{"formula": "OSG (SiCOH) with two methyl groups per three Si atoms (modeled as Si27C18O45H54)", "case": "one Kr atom, at one cell's bottleneck, centred 2.53 Å from the nearest atom of the undisturbed glass, closest contact Kr to H 2.77 Å", "xc": "rev-vdW-DF2 on r2SCAN+rVV10 geometries", "remark": "not checked against measurements; the glass is a bond-switching model", "barrier to permeation (highest point of the easiest path through the glass, relative to the free gas) [eV]": 0.26, "barrier to diffusion (highest point of the easiest path through the glass, relative to the lowest site) [eV]": 0.50}
{"formula": "low-density non-crystalline SiO2", "case": "one H2 molecule, at one cell's bottleneck, centred 3.24 Å from the nearest atom of the undisturbed glass, closest contact H to O 2.95 Å", "xc": "rev-vdW-DF2 on r2SCAN+rVV10 geometries", "remark": "not checked against measurements; the glass is a bond-switching model; the top is approximate, as no saddle converged", "barrier to permeation (highest point of the easiest path through the glass, relative to the free gas) [eV]": -0.07, "barrier to diffusion (highest point of the easiest path through the glass, relative to the lowest site) [eV]": 0.05}